r²SCAN+rVV10 gives GeMnTe3 [Cc] a computed least direct gap of 0.52 eV.

HSE06 gives CuLuTe5Zn3 [P3m1] a computed least direct gap of 1.94 eV.

HSE06 predicts that Mo3SiO8 [P3m1] has a computed least direct gap of 2.30 eV.

r2SCAN gives AuCsF4 [Pm-3m] a computed least direct gap of 3.18 eV.